DFT results

Q: What does PBE give for SrSnN$_2$ (space group R$\bar{3}$m, no. 166)?
A: The magnetic moment per atom is 0.00 μ_B/atom.

Q: What does r²SCAN give for Dy4Ir7Sn6 (space group R-3m) (remark: 4f moments left out)?
A: The magnetic moment per atom is 0.00 μ_B/atom.

Q: What does r2SCAN+D4 give for ZrOS (zirconium oxide sulfide) (space group P3m1, no. 156)?
A: The magnetic moment per atom is 0.00 μ_B/atom.

Q: What does r²SCAN give for Ta$_2$O$_4$TeI (space group Cm, no. 8)?
A: The magnetic moment per atom is 0.00 μ_B/atom.

Q: What does r2SCAN+rVV10 give for AgBiSiTe$_4$ (space group I$\bar{4}$, no. 82)?
A: The magnetic moment per atom is 0.00 μ_B/atom.

Q: What does r²SCAN give for K$_6$Tl$_2$Pb$_7$ (space group P1, no. 1)?
A: The magnetic moment per atom is 0.00 μ_B/atom.

Task: estimate the r2SCAN+rVV10 result for Co2ZrSe2I4 (space group P-3m1).
Answer: magnetic moment per atom 0.00 μ_B/atom

Task: estimate the HSE06 result for KAsF$_6$ (potassium hexafluoroarsenate(V)) (space group P$\bar{3}$1c, no. 163).
Answer: magnetic moment per atom 0.00 μ_B/atom